1. a-InGaZnO4 with OH coverage of 6.9 nm⁻², surface Ga atom (bonded to 3 O, and to O of the adsorbate; 1.1 Å below the adsorbate-free surface's top heavy atom) beside the adsorbed product of the step O-GaMe2* + H2O → O-GaMe(OH)* + CH4 (earlier: GaMe3 binds at O-H and loses Me as CH4), areal coverage of 0.86 per square nanometer: r2SCAN+rVV10 (remark: one small patch, and a learned potential made the glass; the surface is metastable, as it has a lower form; the product may have lower forms) shortest bond length Ga-O 1.81 Å, longest bond length Ga-O 1.87 Å, bond length Ga-O (to the adsorbate) 1.91 Å
2. β-phase Ga2O3 (010) facet with a hydroxyl layer of 5.8 terminally bound and 5.8 bridge-bonded OH per nm², surface Ga atom (bonded to 4 O; 1.6 Å below the surface's top heavy atom; one of 4 alike): r2SCAN+rVV10 shortest bond length Ga-O 1.80 Å, longest bond length Ga-O 1.89 Å